{"formula": "monoclinic TaAsO", "sg": "P21/c", "xc": "MACE-MPA-0 (machine-learned potential)", "remark": "without LO-TO splitting", "maximum zone-center phonon frequency (no LO-TO splitting) [cm⁻¹]": 439}
{"formula": "monoclinic InCu3O2", "sg": "P2", "case": "uniaxial strain ε = +2.4% along [100]", "xc": "GGA-PBE", "remark": "doubtful", "lattice constant a [Å]": 4.762, "shortest bond length from In to its first coordination sphere [Å]": 2.408, "longest In bond length in the first coordination shell [Å]": 2.570}
{"formula": "Ag3Hg3Sn2", "sg": "Pmm2", "xc": "PET-OMAD-S (machine-learned potential)", "Voigt–Reuss–Hill shear modulus [GPa]": 5.45, "E_VRH [GPa]": 15.85}
{"formula": "orthorhombic Fe4STe3", "sg": "Pmm2", "case": "(100) in-plane biaxial strain of -1%", "xc": "r²SCAN", "D(E) averaged from about 0.2 eV below to about 0.2 eV above E_F [states/eV per atom]": 0.659, "spin polarisation of the electronic states near the Fermi level [%]": 17.15, "largest single-site spin moment (m_max) [μ_B]": 2.589}
{"formula": "Ba2SrHf3O9", "sg": "P-3m1", "xc": "GGA-PBE", "remark": "doubtful", "ΔH_f [eV atom⁻¹]": -3.38}
{"formula": "NiPdSn8", "sg": "C222", "xc": "vdW-DF-cx", "mean atomic volume [Å3/atom]": 23.7}
{"formula": "cubic Cd", "sg": "Fm-3m", "case": "under 8 GPa", "xc": "PBEsol+D3(BJ)", "compression modulus [GPa]": 118, "measured": "Cd (phase not stated) at ambient pressure: bulk modulus 48.9 GPa (160 K, isothermal)"}
{"formula": "monoclinic Mg2CdZn5O8", "sg": "Cm", "case": "(001) in-plane biaxial strain of -0.5%", "xc": "GGA-PBEsol", "hole conductivity effective mass (directional harmonic mean) [m₀]": 0.681, "strain energy [meV per atom]": 0.343, "avg. in-plane stress (+ = tension) [GPa]": -0.771}
{"formula": "Al2PAs", "sg": "Cm", "xc": "GGA-PBEsol", "calculated E_g [eV]": 1.32}
{"formula": "monoclinic H3TeCCl3", "sg": "P21/c", "case": "uniaxial strain ε = +1% along [010]", "xc": "rev-vdW-DF2", "strain energy [meV per atom]": 0.008, "uniaxial tensile stress (negative in compression) [GPa]": 0.087}
{"formula": "Pb4C3Ge", "sg": "P-4m2", "xc": "SevenNet-0 (machine-learned potential)", "remark": "doubtful: it relaxed to a cell whose proportions differ from the given one's by over 8%", "mean atomic volume [Å3/atom]": 22.4}
{"formula": "Li2BaV2O7", "sg": "Cmcm", "xc": "PBE+U", "total magnetic moment per atom [μ_B/atom]": 0.00}
{"formula": "orthorhombic W3MoO12", "sg": "Pmm2", "case": "(100) in-plane biaxial strain of -0.75%", "xc": "MACE-MPA-0 (machine-learned potential)", "strain energy [meV per atom]": 1.123, "avg. in-plane stress (+ = tension) [GPa]": -1.685}
{"formula": "Ta3SeI7", "sg": "P63mc", "case": "at 4 GPa", "xc": "rev-vdW-DF2", "calculated E_g [eV]": 0.53}
{"formula": "orthorhombic ScPb2TaO6", "sg": "Amm2", "case": "ε_biax = +2% in the (001) plane, all other strains zero", "xc": "HSE03", "calculated smallest valence-to-conduction band gap at the same k-point [eV]": 3.836}
{"formula": "monoclinic MgCd3Te4", "sg": "Cc", "xc": "GGA-PBEsol", "mean atomic volume [Å3/atom]": 34.0}